Simulation summary

GaN, cadmium replacing gallium next to cadmium replacing gallium, charge +1, spin 3/2, about C1 symmetry, nucleus: Cd with 4 N at 2.11 to 2.19 Å, part of the defect, 2.14 Å from the atom with the most spin / HSE06 (remark: the isotropic part lacks core polarization) / principal component of the ¹¹¹Cd A tensor smallest in absolute value: 258 MHz / intermediate-magnitude principal value of the ¹¹¹Cd hyperfine tensor: 276 MHz / largest-magnitude principal value of the ¹¹¹Cd hyperfine tensor: 299 MHz